*AlHBr → *AlBr + *H over Mo(110); harmonic transition-state theory on rev-vdW-DF2 (remark: this method missed its lab check on barriers); log10(k_rev/s⁻¹) at 300 °C, per site at unit coverages 10.4